Computed values

Pt(001) coating on VSi-terminated V3Si(001)
functional: r2SCAN+rVV10
spacing: 1.86 Å

Ir(111) on V-ended V2AlC(0001) (211 MAX structure)
functional: r2SCAN+rVV10
spacing: 2.14 Å

Cu(111) coating on Sc2Si2O7(110)
functional: r2SCAN+rVV10
spacing: 2.08 Å

Re(0001) coating on Mo2C(101)
functional: r2SCAN+rVV10
spacing: 1.94 Å

Pb(111) coating on Y2SiO5(001)
functional: r2SCAN+rVV10
spacing: 2.57 Å

Ir(111) coating on corundum-structured In2O3(0001)
functional: r2SCAN+rVV10
spacing: 2.36 Å

In(101) coating on Ta2O5(111)
functional: r2SCAN+rVV10
spacing: 1.99 Å

Mo(110) coating on ZrSiO4(101)
functional: r2SCAN+rVV10
spacing: 2.15 Å

Ni(111) coating on Ta3N5(110)
functional: r2SCAN+rVV10
spacing: 1.34 Å

In(101) coating on LaScO3(001)
functional: r2SCAN+rVV10
spacing: 2.46 Å

Pd(111) coating on corundum-structured Ga2O3(01−12)
functional: r2SCAN+rVV10
spacing: 2.06 Å

RuAl(110) coating on TiSi(110)
functional: r2SCAN+rVV10
spacing: 1.83 Å

Ag(111) coating on Ti-terminated CaTiO3(010)
functional: r2SCAN+rVV10
spacing: 2.31 Å

Pb(111) coating on Sr-terminated SrHfO3(101)
functional: r2SCAN+rVV10
spacing: 2.93 Å

Ir(001) on WO3(−101) (monoclinic tungsten trioxide structure)
functional: r2SCAN+rVV10
spacing: 1.57 Å

Cd(0001) coating on polar orthorhombic hafnia-structured ZrO2(210)
functional: r2SCAN+rVV10
spacing: 2.41 Å